Simulation summary

formula  space group  method  remark  excess enthalpy over a mechanical mixture of Cm HgZn3SSe3 and Cm HgCd3SSe3 [meV/atom]
HgZn2CdSSe3  Cm  DFT (LDA)  doubtful: it includes the strain energy of another functional's geometry  6.523